Computed values

DFT (PBEsol) gives a neutral vacant Si site (Va$_{Si}$) in sinoite (disilicon dinitride oxide) (30-atom cell, from the pure elements) a formation energy of 13.29 eV.
PBEsol+D3(BJ) gives the InAlO$_3$ (001) surface (C2/m) (11.7 Å film) an EA of 5.54 eV.
RPBE gives a slab cut parallel to the (10-10) plane of titanium (about 10 Å thick) a density of states within about 0.2 eV of the Fermi energy of 1.680 states/eV per atom.
r²SCAN+D3(BJ) gives an atomically thin sheet of gamma-gallium selenide (1 layer) (remark: doubtful: it includes the strain energy of another functional's geometry) a ΔH$_f$ of -0.64 eV/atom.